Computed values

Within DFT (PBE), tetragonal LaThAs2S2 [No. 99] is found to have a net moment of 0.0 μB per atom.
orthorhombic intermetallic Y3Ga4 [No. 71] was studied in DFT (PBE), where its net moment equals 0.0 μB per atom.
monoclinic C3Se2Cl4 [No. 11] was studied in r2SCAN+D4, where its net moment equals 0.0 μB per atom.
hexagonal intermetallic LaGaAl [No. 187] was studied in DFT (r2SCAN), where its net moment equals 0.0 μB per atom.
hexagonal intermetallic Co6NiPt [No. 187] was studied in DFT (r2SCAN), where its net moment equals 1.5 μB per atom.
Within DFT (r2SCAN), hexagonal intermetallic Lu5Pb3 [No. 193] is found to have a net moment of 0.0 μB per atom.
orthorhombic thallium europium iodide TlEuI3 [No. 63] was studied in DFT (PBE), where its net moment equals 1.4 μB per atom.
rhombohedral titanium oxide Ti3O [No. 166] was studied in DFT (r2SCAN), where its net moment equals 0.0 μB per atom.
Within DFT (PBE), hexagonal calcium palladium germanide Ca2PdGe3 [No. 191] is found to have a net moment of 0.0 μB per atom.
tetragonal intermetallic Lu12Ni2In3 [No. 139] was studied in DFT (r2SCAN), where its net moment equals 0.0 μB per atom.
Within DFT (r2SCAN), RbC2O4F [Pmc21] is found to have a net moment of 0.0 μB per atom.
Within r2SCAN+rVV10, hexagonal mercury chloride HgCl [No. 171] is found to have a net moment of 0.0 μB per atom.
NbSiO4 [I41/amd] was studied in DFT (r2SCAN), where its net moment equals 0.0 μB per atom.
Within r2SCAN+rVV10, tetragonal LaAgOTe [No. 129] is found to have a net moment of 0.0 μB per atom.
tetragonal gold gallium telluride AuGaTe2 [No. 122] was studied in DFT (r2SCAN), where its net moment equals 0.0 μB per atom.
Within DFT (r2SCAN), orthorhombic strontium yttrium cobalt oxide Sr3YCo2O8 [No. 38] is found to have a net moment of 0.4 μB per atom.
Bi2CdS4 [C2/m] was studied in r2SCAN+rVV10, where its net moment equals 0.0 μB per atom.
cubic radium barium hafnium oxide RaBaHf2O6 [No. 225] was studied in DFT (r2SCAN), where its net moment equals 0.0 μB per atom.
Within r2SCAN+U, Na3LaMn3O3(AsO4)3 [P63/m] (remark: the magnetic order is undecided) is found to have a net moment of 0.5 μB per atom.
Within DFT (PBE), CsCl-type PtAl is found to have a net moment of 0.0 μB per atom.
Within DFT (r2SCAN), orthorhombic manganese carbide Mn2C [No. 60] is found to have a net moment of 1.8 μB per atom.
Li2PtSe2 [C2/m] was studied in r2SCAN+rVV10, where its net moment equals 0.0 μB per atom.
Within DFT (PBE), hexagonal intermetallic ZrOsGa [No. 189] is found to have a net moment of 0.0 μB per atom.
LaEuO3 [P3m1] was studied in DFT (r2SCAN) (remark: the magnetic order is undecided), where its net moment equals 1.2 μB per atom.